With r²SCAN, we obtain for Co substituting for Si at the (101) twin boundary in MnP-type NiSi (0.99 solute atoms per nm²) (remark: not checked against measurements; a lower structure may exist) a most-stable-site segregation energy, bulk NiSi same-site reference, negative when bound of -0.07 eV.